Computed values

triclinic ordered OsAl$_{0.5}$In$_{0.5}$O$_4$ (space group P-1) by HSE06 (remark: doubtful) -> energy of mixing from OsAlO4 and OsInO4 in the P21/c structure -9.264 meV/atom